DFT results

Crystal; Space group; System; experiment; Functional; Remark; Hole mass (harmonic mean over directions) [m_e]
Sr4Sb2S; I4/mmm; -; -; DFT (PBEsol); -; 0.282
C3H5N3O8; Cmc21; -1.5% biaxial strain in the (001) plane; -; rVV10; doubtful; 6.388
zinc blende cadmium sulfide; -; -; CdS (phase not stated): hole mass = 0.8 m_e (weighted average); DFT (PBEsol); -; 0.272
Cd5ZnSSe5; P3m1; -; -; GLLB-SC; -; 0.303